Sc5SbSe5 (space group C2/m), (100) surface, 11.5 Å film / PBEsol / density of states within about 0.2 eV of the Fermi energy 0.503 states/eV per atom
SnGe2 (space group C2/m), (100) surface, 18.9 Å film, hydrogen-capped / PBEsol+D3(BJ) / density of states within about 0.2 eV of the Fermi energy 0.018 states/eV per atom